* C15 ErAl₂, +1.6% biaxial strain in the (001) plane: SevenNet-0 (machine-learned potential) strain energy per atom 3.722 meV atom⁻¹, average in-plane normal stress (+ tensile, − compressive) 1.846 GPa
* PbSiGe₂ (Pmm2, no. 25), +0.75% biaxial strain in the (001) plane: PET-OMat-S (machine-learned potential) strain energy per atom 0.755 meV atom⁻¹, average in-plane normal stress (+ tensile, − compressive) 0.564 GPa